## Pt2B (space group P6_3/mmc, hexagonal)
r2SCAN-L results
N(E) within ~0.2 eV of EF: 0.560 states/eV per atom

## Ge2Te3 (space group P1, triclinic)
HSE06 hybrid DFT results
calculated lowest direct bandgap: 0.933 eV